Ti (titanium) (space group P63/mmc), iridium diffusion via vacancies, on Ti's site, paired with a vacancy of Ti; optB86b-vdW on r²SCAN geometries (remark: not checked against measurements; a lower path may be missing); migration energy in the (001) plane: 0.90 eV; highest saddle-point energy for solute jumps, relative to the most stable solute–vacancy pair: 0.91 eV
monoclinic hafnium(IV) oxide (space group P21/c), titanium–hydrogen defect pair (Ti_Hf–H_i), net spin 1 μB at charge -2 and 2 μB at charge -3; HISS + one-dimensional multiphonon theory with HSE06 coupling (remark: the pair isn't bound at some charges; such values missed their lab check badly, and real capture can be far faster); direct nonradiative multiphonon electron capture cross section at T = 300 K, initial charge state -2: 1.4e-19 cm²
diamond (Fd-3m) with 3.12% of the C atoms replaced by Bi (5.5×10²¹ cm⁻³), periodic array of neutral dopants, at the undoped r2SCAN lattice, no spin-orbit coupling; HSE06 on r²SCAN geometries (remark: this method missed its lab check; dopant states pin the Fermi level, so the carrier count is an estimate); calculated shift in bandgap energy from the undoped to the doped crystal (host-like band edges): -0.890 eV
gas-phase ligand-exchange reaction SiBr4 + SiH(CH3)3 → SiHBr3 + SiBr(CH3)3; transition-state theory with Eckart tunneling on r²SCAN-D4//ωB97X-D3(BJ) (remark: not checked against measurements); log10 rate constant (cm3 molecule-1 s-1, 100 °C, high-P limit): -36.2; log10 rate constant (cm3 molecule-1 s-1, 200 °C, high-P limit): -31.6; log10 rate constant (cm3 molecule-1 s-1, 300 °C, high-P limit): -28.6; log10 rate constant (cm3 molecule-1 s-1, 400 °C, high-P limit): -26.4
3C-carborundum, silicon-site iridium (IrSi), net spin 0 μB at charge +1 and 1 μB at charge 0; DD-r²SCAN (remark: such values missed their lab check); PL FWHM (0 K, hole capture, initial charge 0): 0.36 eV
dissociation of adsorbed Si2H6 into 2 SiH3* on Ni/Si-terminated NiSi(111) precovered with 2.6 PF3 nm⁻², 1.16 nm² cell; harmonic transition-state theory on RPBE//rev-vdW-DF2 (remark: the surface itself rearranges; the layer rearranges into a higher form than its reference, and a lower one may exist; any barrier to entering the layer is left out); log10(reaction probability per collision from the gas) at 300 °C, site blocking by the layer ignored: -17.6
reaction EtCpH* → (EtCp)* + H* on Al/Ru-terminated RuAl(110), EtCpH: 1-ethylcyclopentadiene; rev-vdW-DF2 (remark: not checked against measurements); surface reaction energy ΔE, each adsorbate in its own cell: -0.39 eV
bare Ru(0001), band of the symmetric W-F stretch of F bonded to Ru and W (one mode per cell) at the reacting site before the step WF4* → WF3* + F* (earlier: WF6 dissociates at its bond to F, then the fragment gives F to the face), 1.0 nm² cell; PBEsol (remark: such values missed their lab check in r2SCAN+rVV10); harmonic normal-mode frequency: 541 cm⁻¹
AlN in the flat-layer P6_3/mmc-type hexagonal structure (planarity imposed), with Ca on 16.7% and Ti on 16.7% of cation sites, clamped to the wurtzite phase's (0001) plane at +1% biaxial strain, one quasi-random Al32Ca8Ti8N48 cell; r2SCAN (remark: not checked against measurements); energy above the wurtzite film: 280.9 meV per formula unit
F/AlN(0001) at θ = 0.75 F per surface Al, In atom (bonded to 2 C, and to F of the surface) of intact adsorbed InMe3, coverage 1.00 per nm²; HSE06 ΔSCF on r²SCAN+rVV10 geometries (remark: not checked against measurements; the slab has an unscreened polarization field; partly dissociated, with a bond stretched by over 18%; at best metastable, as a reacted form is lower; a bond of the surface opens); In 3d5/2 core-level shift vs. In bonded to 3 C in gas-phase TMIn: 1.79 eV
unpassivated Pt(111) surface, reaction SiH2Cl* → SiH2* + Cl* (further dissociation; following SiH2Cl2 → SiH2Cl* + Cl*; the grafted Si is bonded to one Pt of the surface), 1.07 nm² cell; rev-vdW-DF2//r²SCAN+rVV10 (remark: not checked against measurements; its electronic state is in doubt); barrier height: 0.42 eV; activation energy for the back reaction: 0.29 eV
MgO (space group Fm-3m), Li on Mg's site next to Na on Mg's site, charge -1, spin 1/2, about Cs symmetry, nucleus: Na with 6 O at 2.20 to 2.26 Å, part of the defect, 2.26 Å from the atom with the most spin; HSE06 (remark: HSE06, which gave the structure, may spread the hole too far; the isotropic part lacks core polarization); ²³Na isotropic hyperfine coupling constant: -7.53 MHz; axial component (A∥ − A_iso)/2 of the sodium-23 hyperfine tensor: 2.53 MHz
θ-aluminum(III) oxide (space group C2/m), magnesium–hydrogen defect pair (Mg_Al–H_i), charge +1, spin 1/2, on the Al site with 6 O at a mean 1.93 Å, about C1 symmetry, nucleus: Mg with 6 O at 1.94 to 2.17 Å, part of the defect, 2.11 Å from the atom with the most spin; DD-PBE0 on HSE06 geometries (remark: HSE06, which gave the structure, may spread the hole too far); magnesium-25 quadrupole coupling constant eQV_zz/h: -11.3 MHz; atomic spin population (Voronoi partitioning): -0.004 electrons
freestanding (010)-oriented brookite (Pbca) TiO2 film 6 cation layers thick, indexed on a 9.2 × 5.4 × 5.1 Å cell, with 5 H2O taken up on each face per 47 Å² cell; r²SCAN+rVV10 (remark: not checked against measurements; some molecules are loosely bound and turn easily; sensitive to the arrangement of H; the k-mesh can miss a band edge); depth of the bulk conduction band minimum below the mean vacuum level of the two faces: 4.38 eV
amorphous InGaZnO4 surface model (OH coverage = 6.9 nm⁻²), band of the O-H stretch of hydrogen-bonded OH bonded to two Zn (the higher in wavenumber of 2 such; one mode per cell) at the reacting site after the step O-MoO2Cl* + H2O → O-MoO2(OH)* + HCl (earlier: MoO2Cl2 binds at O-H and loses Cl as HCl), 1.2 nm² cell; PBEsol (remark: not checked against measurements; one small patch, and a learned potential made the glass; the product may have lower forms; rough, from few k-points); integrated IR absorption intensity per cell, summed over both in-plane polarisations: 340 km/mol
α-quartz SiO2 (space group P3221), C on O's site next to interstitial Cu, charge +2, spin 1/2, about C1 symmetry, nucleus: Cu with 2 O at 1.86 to 1.89 Å and 1 C at 2.11 Å, part of the defect, 2.11 Å from the atom with the most spin; r²SCAN on HSE06 geometries (remark: transition-metal guests' couplings missed their lab check; may be spin-contaminated; the orbital term is left out, and may be large); ⁶³Cu anisotropic hyperfine constant b (A∥ = a + 2b): -79.2 MHz
HfF4(100) plus one HfF4 unit, added Hf atom (originally bonded to 6 F) carrying 4 H (the surface has 4 F fewer), 1.52 nm² cell; r²SCAN+rVV10; Bader charge on Hf: 2.52 e; sum of the Bader charges of the ligands: -2.11 e; outward atomic displacement of Hf: -0.48 Å; shortest Hf-surface bond distance, d_min: 2.09 Å; remaining back-bond count of the Hf atom to the surface: 2
previously adsorbate-free (111) face of Cu2O loaded with 2.4 HCl per square nanometer, 1.24 nm² cell; r²SCAN+rVV10 (remark: a rebuilt layer, which a real surface needn't reach); Bader charge before modification (mean), lifted surface Cu bonded to 1 added Cl: 0.65 e; final mean Bader charge on lifted surface Cu with 1 bonds to added Cl: 0.53 e
Si adsorbed on free-standing monolayer 1T-HfS2; r²SCAN+rVV10 (remark: depends on the cell's size; not checked against measurements); binding energy of the free neutral atom to the sheet (positive if bound): 2.35 eV
c-boron nitride, carbon–vacancy defect pair (CB–VB), charge -1, spin 1/2, about Cs symmetry, nucleus: N with 3 B at 1.51 to 1.52 Å, with the most spin; HSE06; p contribution to the site's PAW-sphere spin magnetisation: 0.470 electrons
aqueous reaction of H2PO4⁻ with the borosilicate glass model cluster Si(OH)3-OB(OH)3⁻ to break the Si-O bond, 3 further explicit waters, etchant at 1 mol/L, associative path; ωB97M-V/C-PCM//B3LYP-D4 (remark: this method missed its lab check; continuum solvation is poor at so high a charge); G(reactant complex) − G(separated reactants) at 25 °C: -15.6 kJ/mol; Gibbs energy of activation for TS1 measured from the separated reactants (Si-O formation and H transfer, 25 °C): 43.7 kJ/mol; free energy of the adduct intermediate relative to the isolated reactants at 25 °C: 22.7 kJ/mol; ΔG_TS2 relative to the free reactants (Si-O breaking, T = 25 °C): 21.5 kJ/mol; free energy of the product complex with respect to the isolated reactants at 25 °C: -1.0 kJ/mol
cleavage of Si3H8* into SiH3SiH2SiH2* and H* on CsCl-structured RuSi(110) with Ru/Si termination and 7.2 preadsorbed Cl per nm², 0.97 nm² cell; optB88-vdW//rev-vdW-DF2 (remark: the same calculation in rev-vdW-DF2 missed its lab check on clean surfaces' barriers; the barrier may be too high, as the path starts above the reactants' lowest state; the saddle has no imaginary mode on a rigid slab; the surface itself rearranges; the layer rearranges into a higher form than its reference, and a lower one may exist; any barrier to entering the layer is left out; the saddle is mainly another motion than the bond's breaking); energy of the activated complex relative to the reactant in the gas phase: -1.01 eV
an extra H atom in amorphous W2C, in one cell, at the most stable site, with nearby atoms W 1.86, W 1.86, W 1.89 Å away, without zero-point energy; r2SCAN (remark: not checked against measurements; a learned potential made the glass); energy change per atom on dissolving from H2 gas into the most stable site: -0.23 eV
amorphous La2Si2O7, one Kr atom, at one cell's bottleneck, centred 1.67 Å from the nearest atom of the undisturbed glass, closest contact Kr to O 2.85 Å; transition-state theory on r²SCAN+rVV10 (remark: not checked against measurements; a learned potential made the glass; bonds of the glass change; a lower path may be missing; the top is approximate, as no saddle converged; uncertain by an order of magnitude or more; a real film may be far more permeable); log10 permeability coefficient (mol m⁻¹ s⁻¹ Pa⁻¹) for that cell at 25 °C, dilute gas: -68.9; log10 permeability coefficient (mol m⁻¹ s⁻¹ Pa⁻¹) for that cell at 200 °C, dilute gas: -48.8; log10 permeability coefficient (mol m⁻¹ s⁻¹ Pa⁻¹) for that cell at 400 °C, dilute gas: -38.6; log10 permeability coefficient (mol m⁻¹ s⁻¹ Pa⁻¹) for that cell at 900 °C, dilute gas: -28.2